{"formula": "NiGa", "sg": "Pm-3m", "case": "cleavage on the (110) plane, cut between atomic planes 2.03 Å apart, with Ni and Ga outermost on both sides", "xc": "r²SCAN", "remark": "not checked against measurements", "relaxed work of separation W_sep in the 1×1 surface cell (both surfaces combined) [J/m²]": 2.42, "sum of the unrelaxed surface energies of the two cleavage faces (γ1 + γ2) [J/m²]": 2.70, "σ_max of the rigid traction–separation curve [GPa]": 20.6, "opening displacement at peak traction [Å]": 0.45, "unrelaxed work of separation per bond broken [eV]": 0.25}
{"formula": "second transition state in the aqueous cleavage of the Si-O bond of Si(OH)3-OC2H5 (a cluster model of deposited SiO2) by OH⁻", "case": "3 further explicit waters, etchant at 1 mol/L, associative path; at this point: Si-O breaks", "xc": "B3LYP-D4/C-PCM", "length of the Si–O bond to the leaving group [Å]": 2.412, "modulus of the imaginary frequency ωi [cm-1]": 108}
{"formula": "R3m InGaZnO4 with S substituted for 1.56% of the O atoms (7.7×10²⁰ cm⁻³)", "case": "Ga and Zn on distinct layers, neutral supercell dopants, site coordinated by 1 Ga + 3 Zn, host r2SCAN lattice constants, 3m site symmetry, SOC neglected", "xc": "LAK on r2SCAN geometries", "remark": "not checked against measurements; another form is close in energy, and other methods may prefer it", "conduction band velocity renormalization v/v_undoped at the nominal Fermi level for one electron per dopant (corrected for Brillouin-zone folding)": 1.01, "conduction-band spectral weight after unfolding, at the energy one electron per impurity atom would reach [%]": 98, "fraction of conduction-band weight on sulfur at the level one electron per dopant would fill to [%]": 1.0, "projection of the pristine host conduction band onto the atom the dopant replaces, at the Fermi energy assuming one electron per dopant [%]": 0.7}
{"formula": "SiFI* → SiF* + I* on Si-terminated HfSi(210) (b < c < a)", "xc": "harmonic transition-state theory on rev-vdW-DF2", "remark": "this method missed its lab check on barriers", "log10(kf/s⁻¹) at 200 °C": 9.0, "log10(kf/s⁻¹) at 300 °C": 9.7, "log10(kf/s⁻¹) at 400 °C": 10.2, "log10 kb (s⁻¹ per site, unit coverages) at 300 °C": 9.5}
{"formula": "otherwise H-passivated Ge(001)-2×1 surface", "case": "reaction AsH2* + H* → AsH* + H2(g) (elimination from an adsorbed fragment; the group's H leaves with the other site's H) at the two atoms of one dimer (Ge-AsH2 and Ge-H), 2.56 nm² surface cell", "xc": "rev-vdW-DF2//r2SCAN+rVV10", "remark": "not checked against measurements", "energy of reaction to the separated products, best of the sites examined [eV]": 0.69}
{"formula": "reaction SiH4* → SiH3* + H* on Rh(111) precovered with 1.3 hfac per nm²", "case": "1.57 nm² cell, hfac: hexafluoroacetylacetonate", "xc": "harmonic transition-state theory on rev-vdW-DF2", "remark": "this method missed its lab check on clean surfaces' barriers; no saddle, as the path falls straight to the products; further bonds break past the saddle", "log10 kb (s⁻¹ per site, unit coverages) at 300 °C": -9.8, "log₁₀ of the reaction probability per gas-surface collision at 300 °C, without blocking by the layer": -0.2}
{"formula": "bulk CuCl", "sg": "F-43m", "case": "etch reaction CuCl(s) + Hdmae(g) → Cu(dmae)(g) + HCl(g) (dmae = 2-dimethylaminoethoxide)", "xc": "ωB97M-V//r2SCAN+rVV10", "remark": "only r2SCAN+rVV10 has a lab check's verdict", "overall reaction energy, normalized per atom removed [eV]": 3.28}
{"formula": "4H-SiC", "case": "magnesium–boron complex (Mg(Si)–B(Si)), kk configuration on Si sites, total magnetic moment 3 μ_B for q = 0 and 2 μ_B for q = -1, metastable configuration for q = -1", "xc": "DD-r2SCAN", "remark": "the spin is unsure; the carrier changes its orbital on the way; such barriers missed their lab check, and real ones can be far lower", "classical barrier for hole capture at charge state -1 (configuration-coordinate diagram) [eV]": 0.33, "hole capture barrier from Marcus theory (initial charge state -1) [eV]": 0.21}
{"formula": "In vacancy near the interface of HfO2 on an In-terminated InAs(001) surface", "case": "at a depth of 0.2 Å in InAs from interface 2 with HfO2, bottom InAs(001) face with cation termination, site with bonds to 2 As and 3 O", "xc": "HSE06", "remark": "one site in one model; the carrier is trapped on other atoms nearby; the defect moves or rebonds away from this site", "net spin magnetic moment in charge state 0 [μ_B]": 1, "minimum O-As distance across the vacancy (q = 0) [Å]": 1.83, "maximum Hirshfeld spin moment on a single atom (In), charge state 0 [μ_B]": 0.36}
{"formula": "trigonal Te", "sg": "P3121", "case": "interstitial N, in the growth that favours it most, with chemical potentials relative to the elements of -1.03 eV for N", "xc": "r2SCAN+rVV10 with HSE06 band edges", "remark": "an unsure finite-size correction; a lower state may be missing; the defect may not keep this charge in a larger cell; not checked against measurements", "defect formation energy at the valence band maximum (q = -3) [eV]": 5.88}
{"formula": "a-In-Ga-O (cation ratio In:Ga = 1:5)", "case": "In atom (bonded to 5 O; 3.88 Å from the defect) at interstitial H (charge -1; as H on metal; nearest metals Ga at 1.5 Å, Ga at 2.6 Å, Ga at 2.7 Å, In at 2.8 Å and Ga at 3.1 Å)", "xc": "r²SCAN", "remark": "such values missed their lab check, which had only other elements; a learned potential made the glass; usually not the lowest form at this charge; includes a lasting rearrangement of the glass", "C_Q (e²qQ/h) of ¹¹⁵In [MHz]": 131, "asymmetry ηQ of the quadrupole coupling tensor": 0.84}
{"formula": "otherwise H-covered Si(110)", "case": "reaction C2H4(g) → C2H4* (addition to dangling bonds; one C atom bonds to each site) at two top atoms that face each other across a trough (bare Si and bare Si), 1.25 nm² cell", "xc": "transition-state theory on HSE06-D3(BJ)//r2SCAN+rVV10", "remark": "r2SCAN+rVV10 missed its lab check on barriers; the saddle may be that of another motion", "log₁₀ of the first-order rate constant for reaction from the adsorbed state, in s⁻¹, at 800 °C": 10.5, "log₁₀ of the first-order rate constant for reaction from the adsorbed state, in s⁻¹, at 1000 °C": 10.8}